r²SCAN+rVV10 gives ZrV2Se4 [C2/m] a net spin moment of 0.00 Bohr magnetons per atom.

r²SCAN gives monoclinic Rb2CaWO2(PO4)2 [#5] a net spin moment of 0.00 Bohr magnetons per atom.